Calculated properties

At the HSE06 level, BaMn2Bi2 (I4/mmm, no. 139) (under an applied pressure of 0.5 GPa) shows a computed bandgap of 0.71 eV.
According to r2SCAN+D3(BJ)-ATM, RbMgSbI6 (P312, no. 149) (remark: without LO-TO splitting) has a maximum zone-center phonon frequency (no LO-TO splitting) of 212 cm^-1.
According to PBEsol, Cs2MgBrClI2 (Immm) has a lowest q = 0 optical phonon frequency ν_opt (minus sign if imaginary) of 31.34 cm^-1, an ε_∞ (isotropic average) of 3.327 and an isotropically averaged refractive index n(λ → ∞) of 1.824.
According to PBEsol, Sc2TiNbO7 (Cm, no. 8) has an E_form of -3.15 eV per atom.
At the PBEsol level, Sr2LaNbO6 (R-3, no. 148) shows a Hill-averaged shear modulus G_H of 47.28 GPa, an E_VRH of 126.0 GPa, a C11 of 227.3 GPa, a C12 of 111.5 GPa and a C13 of 71.47 GPa.
According to r2SCAN, SrB2PtO6 (R-3, no. 148) (biaxially strained by +3% in the (11-20) plane, cell otherwise fixed) has a mean NN distance of 1.569 Å, a distance from boron to the closest atom in its first coordination shell of 1.383 Å and a largest B–ligand distance in the first coordination shell of 1.389 Å.
According to HSE06+D3(BJ), Hf2Pt2Se7Te (Pm, no. 6) (remark: doubtful: it includes the strain energy of another functional's geometry) has an E_form of -0.87 eV per atom.
According to r2SCAN, calcite CaCO3 (R-3c) (+1.5% biaxial strain in the (10-10) plane) has a computed E_g (direct) of 5.785 eV.